Calculated properties

[r2SCAN] amorphous Ge16Sb11Se73 (remark: a learned potential made the glass): static dielectric constant = 11.2
[r2SCAN] a-HfLaAlON (26.2 at.% Hf, 11.1 at.% La, 2.4 at.% Al, 35.6 at.% O and 24.7 at.% N) (remark: a learned potential made the glass): static dielectric constant = 23.6
[r2SCAN] amorphous silicon sodium zirconium oxide (Si0.62Na0.31Zr0.07O1.535) (remark: a learned potential made the glass): static dielectric constant = 5.95
[r2SCAN] amorphous As48In17Se35 (remark: a learned potential made the glass): static dielectric constant = 17.1
[r2SCAN] amorphous zinc tin gallium oxide (Zn0.68Sn0.25Ga0.07O1.285) (remark: a learned potential made the glass): static dielectric constant = 13.3
[r2SCAN] a-IGTO (Sn:Ga:In = 50:30:20) (remark: a learned potential made the glass): static dielectric constant = 14.2
[r2SCAN] a-LaYAlON (24.4 at.% La, 10.9 at.% Y, 10 at.% Al, 28.5 at.% O and 26.3 at.% N) (remark: a learned potential made the glass): static dielectric constant = 26.4
[r2SCAN] amorphous silicon lithium titanium oxide (Si0.53Li0.35Ti0.12O1.475) (remark: a learned potential made the glass): static dielectric constant = 7.62
[r2SCAN] amorphous Ge40S60 (remark: a learned potential made the glass): static dielectric constant = 10.1
[r2SCAN] amorphous lanthanum tungsten tellurium oxide (La0.6W0.33Te0.07O2.03) (remark: a learned potential made the glass): static dielectric constant = 16.5
[r2SCAN] amorphous hafnium yttrium zirconium oxide (Hf0.58Y0.28Zr0.14O1.86) (remark: a learned potential made the glass): static dielectric constant = 18.8
[r2SCAN] a-SiBaON (34.8 at.% Si, 3 at.% Ba, 41 at.% O and 21.1 at.% N) (remark: a learned potential made the glass): static dielectric constant = 6.16